bare NiAl(110) slab, reaction RuCp2 → C10H9Ru* + H* (by C-H scission; RuCp2 = bis(cyclopentadienyl)ruthenium), surface cell area 0.92 nm², p = 10 Pa | transition-state theory on optB88-vdW//r2SCAN+rVV10 (remark: r2SCAN+rVV10 missed its lab check on sticking probabilities) | Arrhenius activation energy of the surface reaction starting from the adsorbed state at 250 °C: 0.88 eV | log10 of the forward rate constant from the adsorbed state (s⁻¹) at 250 °C: 4.1 | common logarithm of the rate coefficient for the reverse process (per second) at 250 °C: 6.6 | log10 of the reaction probability at 250 °C: -5.9
H/Si(100)-(2×1) at one H per dimer atom, reaction Si-H* + Hf(NEtMe)4 → Si-Hf(NEtMe)3* + HNEtMe (Hf(NEtMe)4 = tetrakis(ethylmethylamido)hafnium), surface cell area 1.18 nm², p = 10 Pa | transition-state theory on optB88-vdW//r2SCAN+rVV10 (remark: r2SCAN+rVV10 missed its lab check on sticking probabilities; crowded by its periodic images) | Arrhenius activation energy of the surface reaction starting from the adsorbed state at 250 °C: 0.62 eV | log10 of the forward rate constant from the adsorbed state (s⁻¹) at 250 °C: 6.8 | log10 of the reaction probability at 250 °C: -5.2
bare Mo(110), reaction Ru(tmm)(CO)3 → Ru(tmm)(CO)2* + CO* (Ru(tmm)(CO)3 = tricarbonyl(trimethylenemethane)ruthenium) at a full inhibitor layer of (dimethylamino)trimethylsilane (bound by SiMe3(NMe2) → SiC5H14N* + ½ H2; 2.0 per nm²), less one molecule per cell,, 1.54 nm² cell, gas at 10 Pa | transition-state theory on optB88-vdW//r2SCAN+rVV10 (remark: not checked against measurements; from a constrained structure, not a true saddle; with estimated vibrations) | Arrhenius activation energy of the surface reaction starting from the adsorbed state at 250 °C: 0.50 eV | log10 of the forward rate constant from the adsorbed state (s⁻¹) at 250 °C: 8.2 | common logarithm of the rate coefficient for the reverse process (per second) at 250 °C: 12.3 | log10 of the forward rate per site in s⁻¹ at 250 °C, ignoring the reverse reaction: 4.2
clean (0001) facet of Ru, reaction Ru(cymene)(chd) → C16H21Ru* + H* (by C-H scission; Ru(cymene)(chd) = (1,3-cyclohexadiene)(p-cymene)ruthenium) at a full inhibitor layer of aniline (bound by aniline → C6H6N* + ½ H2; 1.9 per nm²), less one molecule per cell,, surface cell area 1.57 nm², p = 10 Pa | transition-state theory on rev-vdW-DF2//r2SCAN+rVV10 (remark: not checked against measurements; a higher saddle may lie on the way; crowded by its periodic images; with estimated vibrations) | Arrhenius activation energy of the surface reaction starting from the adsorbed state at 250 °C: 0.36 eV | log10 of the forward rate constant from the adsorbed state (s⁻¹) at 250 °C: 9.7
amorphous MoO$_3$ slab with a surface OH density of 4.1 per nm², modeling the native oxide on molybdenum, reaction C3H9OSi* + H2 → C3H10OSi + H* at a full inhibitor layer of (dimethylamino)trimethylsilane (bound by SiMe3(NMe2) + H* → SiC3H9* + C2H7N; 2.7 per nm²), surface cell area 1.46 nm², p = 10 Pa | transition-state theory on optB88-vdW//r2SCAN+rVV10 (remark: r2SCAN+rVV10 missed its lab check on layers' densities and losses; a higher saddle may lie on the way; one patch of a glass that a learned potential made) | Arrhenius activation energy of the surface reaction starting from the adsorbed state at 250 °C: 1.29 eV | log10 of the forward rate constant from the adsorbed state (s⁻¹) at 250 °C: -1.2 | common logarithm of the rate coefficient for the reverse process (per second) at 250 °C: 7.8 | log10 of the reaction probability at 250 °C: -15.4
clean (110) facet of W, reaction Ru(EtCp)2 → C14H17Ru* + H* (by C-H scission; Ru(EtCp)2 = bis(ethylcyclopentadienyl)ruthenium) at a full inhibitor layer of acetylacetone (enol) (bound by Hacac → C5H7O2* + ½ H2; 2.7 per nm²), surface cell area 1.48 nm², p = 10 Pa | transition-state theory on rev-vdW-DF2//r2SCAN+rVV10 (remark: not checked against measurements; an unconfirmed saddle; with estimated vibrations) | Arrhenius activation energy of the surface reaction starting from the adsorbed state at 250 °C: 1.67 eV | log10 of the forward rate constant from the adsorbed state (s⁻¹) at 250 °C: -3.5 | common logarithm of the rate coefficient for the reverse process (per second) at 250 °C: 8.6 | log10 of the reaction probability at 250 °C: -16.3
amorphous SiO2 with 4.1 OH per nm², reaction O-H* + Hf(MeCp)2Me2 → O-Hf(MeCp)2Me* + CH4 (Hf(MeCp)2Me2 = dimethylbis(methylcyclopentadienyl)hafnium) at a full inhibitor layer of acetic acid (bound by AcOH + OH* → C2H3O2* + H2O; 3.4 per nm²), less one molecule per cell,, 1.45 nm² cell, gas at 10 Pa | transition-state theory on HSE06-D3(BJ)//r2SCAN+rVV10 (remark: not checked against measurements; an unconfirmed saddle; one patch of a glass that a learned potential made; the slab has a lower form; with estimated vibrations) | Arrhenius activation energy of the surface reaction starting from the adsorbed state at 250 °C: 0.70 eV | log10 of the forward rate constant from the adsorbed state (s⁻¹) at 250 °C: 4.5 | common logarithm of the rate coefficient for the reverse process (per second) at 250 °C: -12.3 | log10 of the reaction probability at 250 °C: -6.7
bare TiN(100) slab, reaction HfCl4 → HfCl3* + Cl* at a full inhibitor layer of acetylacetone (enol) (bound by Hacac → C5H7O2* + ½ H2; 3.4 per nm²), surface cell area 1.78 nm², p = 10 Pa | transition-state theory on optB88-vdW//r2SCAN+rVV10 (remark: not checked against measurements; from a constrained structure, not a true saddle; with estimated vibrations) | Arrhenius activation energy of the surface reaction starting from the adsorbed state at 250 °C: 0.88 eV | log10 of the forward rate constant from the adsorbed state (s⁻¹) at 250 °C: 3.1 | common logarithm of the rate coefficient for the reverse process (per second) at 250 °C: 9.5 | log10 of the forward rate per site in s⁻¹ at 250 °C, ignoring the reverse reaction: -5.5